First-principles data

Calculations on K2Mo3O10 (potassium trimolybdate) (space group C2/c) with r²SCAN yield a shortest Mo–O bond length of 1.71 Å and a shortest K–O bond length of 2.71 Å.
Calculations on CsAlP2Se2S5 (space group C2) with r²SCAN+rVV10 yield a shortest P–S bond length of 2.02 Å, a shortest P–Se bond length of 2.17 Å, a shortest Al–S bond length of 2.39 Å and a shortest Cs–S bond length of 3.53 Å.
Calculations on In3Ga (space group Imm2) with r²SCAN yield a shortest In–Ga bond length of 2.98 Å.
Calculations on MnCu4Au5 (space group P4/mmm) with r²SCAN yield a shortest Cu–Au bond length of 2.67 Å and a shortest Mn–Au bond length of 2.75 Å.
Calculations on Cs3TlCe2S6 (space group C2/m) with r²SCAN+rVV10 yield a shortest Ce–S bond length of 2.57 Å, a shortest Tl–S bond length of 3.10 Å and a shortest Cs–S bond length of 3.35 Å.
Calculations on MgInGaS4 (space group I-4) with r²SCAN yield a shortest Ga–S bond length of 2.29 Å, a shortest Mg–S bond length of 2.46 Å and a shortest In–S bond length of 2.48 Å.
With r²SCAN+U, we obtain for GaPuF6 (space group Fm-3m) a shortest Ga–F bond length of 1.89 Å and a shortest Pu–F bond length of 2.29 Å.
With r²SCAN+U, we obtain for LiInNpCl6 (space group P-31c) a shortest Li–Cl bond length of 2.60 Å, a shortest Np–Cl bond length of 2.62 Å and a shortest In–Cl bond length of 3.16 Å.
With r²SCAN+rVV10, we obtain for TlAlOS (space group Pca21) a shortest Al–O bond length of 1.81 Å, a shortest Al–S bond length of 2.16 Å and a shortest Tl–S bond length of 2.88 Å.
With r²SCAN, we obtain for SrZn2 (space group Imma) a NN Zn–Zn separation of 2.71 Å and a shortest Sr–Zn bond length of 3.21 Å.
Calculations on C6H16N2O10Te2V2 (space group P-1) with r²SCAN+rVV10 yield a shortest N–H bond length of 1.04 Å, a shortest H–C bond length of 1.09 Å, a shortest H–O bond length of 1.61 Å, a shortest V–O bond length of 1.61 Å and a shortest O–Te bond length of 1.82 Å.
Calculations on ScMn4Si2 (space group Cmmm) with r²SCAN yield a NN Si–Si separation of 2.31 Å, a shortest Mn–Si bond length of 2.38 Å and a shortest Sc–Si bond length of 2.93 Å.
Calculations on C14H13BN6ORuS (space group P-1) with r²SCAN+rVV10 yield a shortest C–H bond length of 1.08 Å, a shortest C–O bond length of 1.16 Å, a shortest B–H bond length of 1.20 Å, a shortest C–N bond length of 1.34 Å, a NN C–C separation of 1.36 Å and a shortest C–S bond length of 1.74 Å.
Calculations on half-Heusler LiInGe with r²SCAN yield a shortest In–Ge bond length of 2.74 Å and a shortest Li–Ge bond length of 2.74 Å.
Calculations on Sr2MgZn3 (space group Imm2) with r²SCAN yield a NN Zn–Zn separation of 2.54 Å, a shortest Mg–Zn bond length of 2.74 Å and a shortest Sr–Zn bond length of 3.40 Å.
With r²SCAN+rVV10, we obtain for Y3Bi2Sb (space group P-3m1) a shortest Y–Sb bond length of 3.10 Å and a shortest Y–Bi bond length of 3.14 Å.